* ilmenite-type ZnSnO3 (R-3), +3% biaxial strain in the (0001) plane, other dimensions held: r2SCAN meta-GGA minimum optical phonon frequency ω_min at the Γ point (imaginary modes negative) 91.39 cm⁻¹, mean electronic dielectric constant ε∞ 4.459, orientationally averaged refractive index in the long-wavelength limit 2.112